First-principles data

1. VMoC (P3m1, No. 156), B in an interstitial position: r2SCAN meta-GGA (remark: with one C atom pushed out of its site) binding energy of one added B atom 0.00 eV, volume that one added B atom takes up 4.2 Å³
2. Ca₂Ni₃O₈ (C2/m, No. 12): r2SCAN+U volume 11.0 Å³ per atom
3. MgCN2 (R-3m): an optimally tuned hybrid (PBE-based) theoretical excess of the least direct gap over the band gap, by the optimally tuned hybrid 0.74 eV, tuned share of exact exchange at short range 36.4 %, spread of the Wannier function that it's tuned on 3.23 Å²
4. OsPdAl₂ (P4/mmm, No. 123): r2SCAN meta-GGA shear modulus 108 GPa, Young's modulus 276 GPa
5. InSnCl₃ (R-3, No. 148): rev-vdW-DF2 theoretical band gap 2.70 eV
6. Sc₂Sb (P4/nmm, No. 129): r2SCAN meta-GGA density 5.04 g/cm³, energy above competing phases -31 meV/atom, cohesive energy 4.43 eV/atom, states at Fermi level 0.62 per eV per atom
7. Na₂AgSb (Cmcm, No. 63): r2SCAN meta-GGA magnetic moment 0.00 μB per atom
8. Ca2Ga2Se2S3 (P-3m1): vdW-DF-cx formation energy -1.33 eV per atom
9. NdFe₂Si₂ (I4/mmm, No. 139): r2SCAN meta-GGA (remark: 4f moments left out) largest atomic moment 2.66 μB, magnetisation 0.72 T, size of the spin polarisation at Fermi level 13 %, lead of parallel spins over the best other order 28 meV per magnetic atom
10. CaBe₂N₂ (P-3m1, No. 164): TASK theoretical band gap 2.92 eV
11. TiRh₄(312) (I4/m, No. 87): r2SCAN meta-GGA work function 4.24 eV
12. Pb7ZrSn8Te16 (C2/m), (100) surface: r2SCAN+rVV10 surface energy 0.39 J/m²
13. Sc3ZrN4 (Cmmm): r2SCAN meta-GGA volume 11.5 Å³ per atom
14. Na₂Y₂B₂TeO₁₀ (P2₁/c, No. 14): r2SCAN meta-GGA density 4.32 g/cm³, energy above competing phases -18 meV/atom, cohesive energy 5.79 eV/atom; vs measured: density = 4.339 g/cm³ (calculated from X-ray cell, X-ray diffraction)
15. SrUO4 (R-3m), (01-12) surface: r2SCAN meta-GGA adsorption energy of NH3 on a metal or metalloid ion -0.62 eV
16. NaTl-type LiZn (Fd-3m): r2SCAN meta-GGA theoretical band gap 0.00 eV
17. Ge₂SiSe₆ (C2/c, No. 15), substitutional Bi on the Ge site: r2SCAN+rVV10, against HSE06's band edges defect's donor level, below the conduction-band bottom 1.59 eV, defect's acceptor level, above the valence-band top 0.74 eV, defect's deepest level, from the nearer band edge 0.74 eV
18. C40 NbSi₂ (P6₂22, No. 180), In at infinite dilution: r2SCAN meta-GGA heat of solution of In 1.43 eV, heat of solution of In at saturation 1.43 eV, change of volume by one atom of In 9.5 Å³
19. AcAl12 (I4/mmm), (111) surface: r2SCAN meta-GGA surface energy 0.94 J/m²
20. Er2Al (Pnma), (010) surface: r2SCAN meta-GGA surface energy 1.25 J/m²
21. As₄Se₃ (R-3m, No. 166): r2SCAN+rVV10 surface energy of the lowest termination of the easiest face 0.21 J/m²
22. BiSc₂O₂(102) (I4/mmm, No. 139): r2SCAN meta-GGA work function 3.62 eV
23. LiI (P6₃mc, No. 186): r2SCAN+rVV10 density-of-states mass of the electrons 0.35 mₑ, density-of-states mass of the holes 3.00 mₑ, electrons' least distance to the next band, among the states near their edge 1.07 eV, electron mass in the lightest direction 0.35 mₑ, electron mass in the heaviest direction 0.36 mₑ, distance from the electrons' edge to the other spin's 0.00 eV
24. Ta4BeB3 (Amm2): r2SCAN meta-GGA density 13.71 g/cm³, energy above competing phases -20 meV/atom, cohesive energy 7.56 eV/atom, states at Fermi level 0.20 per eV per atom